{"formula": "methylated amorphous SiO2 (a model of SiOCH), with 2.8 Si-CH3 and 1.4 OH per nm²", "case": "reaction [C7H17NO2Si]H* + Ru(EtCp)2 → [C7H17NO2Si]Ru(EtCp)* + EtCpH (Ru(EtCp)2 = bis(ethylcyclopentadienyl)ruthenium) at a full inhibitor layer of (3-aminopropyl)triethoxysilane (bound by APTES + H* → SiC7H18NO2* + C2H6O; 0.7 per nm²), 1.45 nm² cell", "xc": "rev-vdW-DF2//r²SCAN+rVV10", "remark": "not checked against measurements; one patch of a glass that a learned potential made; the slab may have a lower form", "reaction energy from the separated reactants to the adsorbed products [eV]": 1.18}
{"formula": "clean TiN(100)", "case": "reaction Ru(acac)2(CO)2 → Ru(acac)(CO)2* + acac* (Ru(acac)2(CO)2 = bis(acetylacetonato)dicarbonylruthenium), 1.78 nm² of surface per supercell", "xc": "optB88-vdW//r²SCAN+rVV10", "remark": "r2SCAN+rVV10 missed its lab check on barriers; from a constrained structure, not a true saddle", "transition-state energy relative to the separated reactants [eV]": 0.07}
{"formula": "amorphous HfO2 with 6.7 OH per nm²", "case": "(cyclopentadienyl)trimethoxohafnium adsorbed on a full inhibitor layer of butanethiol (bound by BuSH + OH* → C4H9S* + H2O; 3.3 per nm²), less one molecule per cell,, 1.19 nm² cell", "xc": "transition-state theory on optB88-vdW//r²SCAN+rVV10", "remark": "not checked against measurements; one patch of a glass that a learned potential made; with estimated vibrations", "Arrhenius E_a for molecular desorption at 250 °C [eV]": 1.61, "log10 k_des (k_des in s⁻¹) for desorption of the intact molecule at 150 °C": 2.7, "log10 k_des (k_des in s⁻¹) for desorption of the intact molecule at 250 °C": 6.3, "log10 k_des (k_des in s⁻¹) for desorption of the intact molecule at 350 °C": 8.8}
{"formula": "bare Cu(111)", "case": "reaction Hf(MeCp)2Me2 → C14H19Hf* + H* (by C-H scission; Hf(MeCp)2Me2 = dimethylbis(methylcyclopentadienyl)hafnium) at a full inhibitor layer of butanethiol (bound by BuSH → C4H9S* + ½ H2; 6.1 per nm²), 1.48 nm² cell", "xc": "rev-vdW-DF2//r²SCAN+rVV10", "remark": "not checked against measurements; a surface atom is drawn up, over an unknown barrier; from a constrained structure, not a true saddle", "transition-state energy relative to the separated reactants [eV]": 3.64, "E_TS − E_IS, with the adsorbed state as initial state (IS) [eV]": 4.08, "ΔE_TS, inhibited minus uninhibited surface, each at its best site [eV]": 3.10}
{"formula": "bare W(110) surface", "case": "reaction C4H9S* → C4H8 + SH* at a full inhibitor layer of butanethiol (bound by BuSH → C4H9S* + ½ H2; 6.1 per nm²), 1.48 nm² of surface per supercell", "xc": "rev-vdW-DF2//r²SCAN+rVV10", "remark": "r2SCAN+rVV10 missed its lab check on layers' densities and losses", "activation barrier [eV]": 1.75, "maximum activation energy from any minimum along the reaction path [eV]": 2.02, "reaction energy with products adsorbed [eV]": 1.55, "reaction energy including product desorption [eV]": 1.91, "desorption energy of the gaseous by-product [eV]": 0.36}
{"formula": "bare Ru(0001) surface", "case": "reaction [C2H3O2]* + HfI4 → I* + [C2H3O2]HfI3* at a full inhibitor layer of acetic acid (bound by AcOH → C2H3O2* + ½ H2; 7.6 per nm²), less one molecule per cell,, 1.57 nm² periodic slab, gas held at 10 Pa", "xc": "transition-state theory on r²SCAN+rVV10", "remark": "not checked against measurements; a higher saddle may lie on the way; from a constrained structure, not a true saddle; the top may be a constrained point on the way into the layer; with estimated vibrations", "log10 of the prefactor of the reaction from the adsorbed state in s⁻¹ at 250 °C": 12.4}